{"formula": "InAuHf", "sg": "Cmcm, No. 63", "case": "Cu_Au, site fraction 1/10", "xc": "r²SCAN", "density of states within about 0.4 eV of the Fermi level [states/eV per atom]": 0.350}
{"formula": "ZnMg2O3", "sg": "Ama2, No. 40", "case": "neutral Vac_O (site 1 of 3), pure-element reservoirs, 24-atom supercell", "xc": "r²SCAN", "defect formation energy [eV]": 4.98}
{"formula": "In8Zn", "sg": "I4/mmm, No. 139", "case": "(101) slab, 8.2 Å thick", "xc": "mBEEF", "calculated band gap [eV]": 0.00}
{"formula": "Al2Ga3ScN6", "sg": "P-4m2, No. 115", "case": "neutral Ga_Sc, simulation box of 48 atoms", "xc": "r²SCAN", "calculated widest gap near the Fermi level [eV]": 2.964, "calculated gap between filled and empty levels [eV]": 2.964}
{"formula": "InIr7", "sg": "Fm-3m, No. 225", "case": "neutral Vac_Ir (next to 2 In and 10 Ir), simulation box of 32 atoms", "xc": "HSE", "density of states within about 0.4 eV of the Fermi level [states/eV per atom]": 0.529}
{"formula": "Al2YbGe2", "sg": "P-3m1, No. 164", "case": "neutral Al_i, simulation box of 30 atoms", "xc": "HSE", "remark": "doubtful", "density of states within about 0.4 eV of the Fermi level [states/eV per atom]": 0.156}
{"formula": "PtBa6S5", "sg": "C2/m, No. 12", "case": "(010) slab, 13.4 Å thick", "xc": "r2SCAN+rVV10", "ionization potential [eV]": 4.09}
{"formula": "MnZnY2O6", "sg": "C2/m, No. 12", "case": "neutral Vac_Zn, simulation box of 40 atoms", "xc": "r²SCAN", "mean outward shift of the defect site's first shell of neighbours [Å]": 0.071, "largest shift of a host atom [Å]": 0.175}
{"formula": "InCu4Sb", "sg": "F-43m, No. 216", "xc": "HSE", "calculated band gap [eV]": 0.00}
{"formula": "Ca2Pd2Bi", "case": "(100) film, about 8 Å thick (on the ordered crystal's own axes), with Mg for the outermost Ca", "xc": "GGA-PBEsol", "mean distance to the nearest neighbour [Å]": 2.724, "height between the outermost atoms [Å]": 5.993, "distance from a replaced site to the nearest atom of the rest of the film [Å]": 2.614}
{"formula": "V2ZrCaO8", "sg": "I-4m2, No. 119", "case": "W_V (site 1 of 2), site fraction 1/6", "xc": "r2SCAN+rVV10", "remark": "doubtful: it includes the strain energy of another functional's geometry", "substitution energy [eV]": 2.45}
{"formula": "Ni2Co3Fe", "sg": "C2/m, No. 12", "xc": "PET-OMat-S (machine-learned potential)", "lowest optical phonon at the zone centre (negative if imaginary) [cm⁻¹]": 117.1}
{"formula": "NiCo", "sg": "I41/amd, No. 141", "case": "Pt_Co, site fraction 1/16", "xc": "r²SCAN", "lattice constant a [Å]": 3.574, "lattice constant c [Å]": 6.768, "mean distance from the doped site to its 12 nearest neighbours [Å]": 2.533, "change in volume per atom [%]": 1.722}
{"formula": "Ga2ZnRuSc4", "sg": "R-3m, No. 166", "case": "Ir_Ru, site fraction 1/4", "xc": "r2SCAN+D3(BJ)-ATM", "density of states within about 0.4 eV of the Fermi level [states/eV per atom]": 0.429}
{"formula": "Zr2Si", "sg": "I4/mcm", "case": "Zn substituting for Zr, 1 in 16", "xc": "OFR2", "density of states within about 0.4 eV of the Fermi level [states/eV per atom]": 0.649}
{"formula": "Al2InZn2", "sg": "I4/mmm, No. 139", "case": "(100) slab, 7.9 Å thick", "xc": "r²SCAN", "mean distance to the nearest neighbour [Å]": 2.603, "distance between the film's outermost nuclei [Å]": 5.964, "shortest distance between two atoms [Å]": 2.404}